## ZrSiTe (P4/nmm)
r2SCAN+rVV10 results
magnetic moment: 0.00 Bohr magnetons per atom

## K2ZnSiTe4 (I-42m)
DFT (r2SCAN) results
formation energy from the elements: -0.74 eV/atom

## ordered Mg$_{0.5}$Hg$_{0.5}$F$_2$ (C2/c)
r2SCAN+rVV10 results
compression modulus: 83 GPa

## NiAs-type nickel bismuthide
DFT-PBEsol results
magnetic moment: 0.00 Bohr magnetons per atom

## Zr$_3$MoN$_4$ (Pm$\bar{3}$m)
DFT (r2SCAN) results
magnetic moment: 0.21 Bohr magnetons per atom

## Ca$_2$RuH$_6$ (Fm$\bar{3}$m)
the RPA on the rivals' mixture (on r2SCAN's orbitals) results
ΔE$_{RPA}$ relative to the competing phase mixture: -202 meV per atom

## Ca$_5$P$_8$ (C2/m)
diffusion Monte Carlo on cohesion (with LDA's fixed nodes, against r2SCAN) results
ΔE$_{coh}$ (DMC − DFT): -0.20 eV/atom

## SrTi$_2$Nb$_2$O$_6$ (P4/mmm)
DFT (r2SCAN) results
modulus of rigidity: 104 GPa
modulus of elasticity in tension: 264 GPa

## TaMoN (P4/nmm)
r2SCAN with the coupling to phonons results
electronic heat capacity coefficient γ$_{el}$ (r2SCAN functional): 2.29 mJ/(mol K²)

## CuCdAlTe3 (Cm)
DFT (r2SCAN) results
compression modulus: 49 GPa

## TiSn$_2$O$_6$ (100) (P4$_2$/mnm)
DFT (r2SCAN) results
surface formation energy: 1.24 J/m^2

## PbCuF$_6$ (P$\bar{1}$)
DFT (r2SCAN) results
compression modulus: 25 GPa

## Nb$_3$B$_2$ (P4/mbm)
DFT (r2SCAN) results
magnetic moment: 0.00 Bohr magnetons per atom

## monoclinic copper(II) oxide (C2/c)
r2SCAN+U results
crystallographic density D$_x$: 6.22 g/cc
signed distance to the hull of all other phases (positive above): 9 meV per atom
experimental value: density 6.5 g/cm³ (tenorite, mineral specific gravity)

## KAg$_2$Cl$_3$ (P$\bar{3}$m1)
hybrid DFT (HSE06) results
calculated band gap: 3.31 eV

## MnZnGe (F-43m)
DFT (r2SCAN) results
modulus of rigidity: 13 GPa
modulus of elasticity in tension: 37 GPa